Calculated properties

Within r2SCAN, interstitial O in amorphous In-Ga-Zn oxide (In:Ga:Zn = 3:1:2) (at a site where it rests at charge 0 as a peroxide ion, with O bonded to Zn at 2.02 Å, and O bonded to Zn at 1.93 Å, Ga at 1.98 Å, In at 2.39 Å, Fermi level at the conduction band minimum, against ½O2) (remark: a learned potential made the glass; not checked against measurements, and a related check on crystals missed; one site in one model) is found to have a formation energy (charge 0) of 1.19 eV and a formation energy (charge -2) of -0.14 eV.